Calculated properties

r2SCAN, static, by perturbation theory gives Zn4Si2O7(OH)2·H2O [Imm2] a static d for like polarisations in the best direction of 0.69 pm/V and a powder's static d of 0.30 pm/V. the static χ⁽²⁾, static, by perturbation theory predicts that F5 O2 Pb2 V1 [P-1] has a static d for like polarisations in the best direction of 0.00 pm/V and a powder's static d of 0.00 pm/V. r2SCAN, static, by perturbation theory predicts that Cd1 N3 O6 Rb1 [R3] has a static d for like polarisations in the best direction of 7.31 pm/V and a powder's static d of 4.59 pm/V. r2SCAN, static, by perturbation theory predicts that β-strontium aluminate [P6₃] has a static d for like polarisations in the best direction of 0.13 pm/V and a powder's static d of 0.05 pm/V. the static χ⁽²⁾, static, by perturbation theory predicts that Sr3MoO6 [R-3] has a static d for like polarisations in the best direction of 0.00 pm/V and a powder's static d of 0.00 pm/V. r2SCAN, static, by perturbation theory gives F1 Nb1 O3 Rb2 [I4mm] a static d for like polarisations in the best direction of 4.81 pm/V and a powder's static d of 4.06 pm/V. the static χ⁽²⁾, static, by perturbation theory predicts that K2ZnBr4 [P21/m] has a static d for like polarisations in the best direction of 0.00 pm/V and a powder's static d of 0.00 pm/V. the static χ⁽²⁾, static, by perturbation theory gives Sr3AlHO4 [I4/mcm] a static d for like polarisations in the best direction of 0.00 pm/V and a powder's static d of 0.00 pm/V.